Task: estimate the DFT-PBEsol result for Cd2SSe [P-4m2] (+3% biaxial strain in the (001) plane, other dimensions held).
Answer: lowest zone-centre optic mode frequency (negative when imaginary) 49.76 cm⁻¹